First-principles data

When CGeSi₄ [P3m1] is calculated with GFN1-xTB (tight binding) (remark: without LO-TO splitting), the highest zone-center phonon is 518 cm-1.
When Ga₂B₃N₃P₂ [Cm] (at 5 GPa) is calculated with DFT (r2SCAN), the lattice constant a is 9.780 Å, the lattice constant b is 3.071 Å, the lattice constant c is 7.499 Å, the density is 4.553 g/cm³, the mean distance to the nearest neighbour is 1.711 Å and the mean distance from the Ga site to its first shell of neighbours is 1.935 Å.
When W₂MoN₃ [P-6m2] is calculated with MACE-MPA-0 (machine-learned potential), the elastic constant C44 is 189.7 GPa.
We ran DFT (PBEsol) on Ga₃BIn [Pm-3m] and found that its bulk modulus is 70 GPa.